Calculated properties

We ran HSE06 on the (0001) surface of MoSn2 (space group P6222) (4.9 Å film) and found that its calculated band gap is 0.00 eV.

When a 2D sheet of monoclinic W<sub>3</sub>S<sub>4</sub>Se<sub>2</sub> (space group Cm) (thickness 1 layer) is calculated with PBE+D3(BJ), the cleavage energy is 0.57 J/m².

When a (0 1 0)-oriented surface of orthorhombic RhPtO<sub>4</sub> (space group Cmmm) (d<sub>slab</sub> = 9.6 Å) is calculated with PBEsol, the work function is 6.56 eV.

When the (010) surface of Al3As2Sb (space group Imm2) (18.6 Å film) is calculated with HSEsol, the calculated smallest direct gap is 1.684 eV.